Simulation summary

Formula & Symmetry & Case & Method & Remark & Result \\
\hline
MgSe(100) (Fm-3m) on BiOF(001) (P4/nmm) & - & - & r²SCAN+rVV10 with HSE06 band edges & this method missed its lab check & conduction offset (film less substrate) 1.44 eV \\
Mg4ZnO5 & C2/m & interstitial H, in the growth that favours it most & r²SCAN with HSE06 band edges & - & formation energy with Fermi level at valence band top (charge +1) -0.78 eV \\